{"formula": "C40 niobium disilicide", "sg": "P6_422", "case": "(0001) surface plane, slab thickness = 4.4 Å", "xc": "revPBE", "E_vac − E_F [eV]": 4.21, "measured": "NbSi2 (P6222): work function = 4.19 eV (298 K)"}
{"formula": "CrTiP", "sg": "P-62m", "case": "(10-10) surface plane, slab thickness = 22.0 Å", "xc": "PBEsol", "remark": "doubtful", "E_vac − E_F [eV]": 4.10}
{"formula": "NbTiN2", "sg": "P-6m2", "case": "(11-20) surface plane, slab thickness = 5.8 Å", "xc": "PBEsol", "E_vac − E_F [eV]": 4.02}
{"formula": "ZrTiC2", "sg": "Pmmn", "case": "(010) surface, 6.8 Å film", "xc": "PBE", "E_vac − E_F [eV]": 4.05}
{"formula": "RuCoAl2", "sg": "P4/mmm", "case": "(110) surface, 8.2 Å film", "xc": "RPBE", "E_vac − E_F [eV]": 4.65}
{"formula": "HfMoN2", "sg": "P-6m2", "case": "(11-20) surface, 7.3 Å film", "xc": "r2SCAN", "E_vac − E_F [eV]": 4.14}
{"formula": "beta-manganese monoboride", "case": "(001) surface plane, slab thickness = 6.2 Å", "xc": "LDA", "E_vac − E_F [eV]": 4.67}
{"formula": "PtSeTe", "sg": "P3m1", "case": "nanosheet, layer count 5", "xc": "PBEsol", "remark": "doubtful", "E_vac − E_F [eV]": 5.23}
{"formula": "RbC8", "sg": "P6/mmm", "case": "(10-10) surface, 12.9 Å film", "xc": "LDA", "E_vac − E_F [eV]": 3.33}
{"formula": "face-centered cubic ruthenium", "case": "(001) surface plane, slab thickness = 9.4 Å", "xc": "r2SCAN", "E_vac − E_F [eV]": 4.87, "measured": "Ru (P63/mmc): work function = 5.52 eV ((001) face)"}
{"formula": "rocksalt cadmium oxide", "case": "(001) surface plane, slab thickness = 7.1 Å", "xc": "PBE+D3(BJ)", "remark": "doubtful", "E_vac − E_F [eV]": 4.90}
{"formula": "nickel monosilicide (NiSi)", "sg": "Pmmn", "case": "(100) surface plane, slab thickness = 10.4 Å", "xc": "PBEsol", "E_vac − E_F [eV]": 4.75, "measured": "NiSi (Pnma): work function = 4.84 eV"}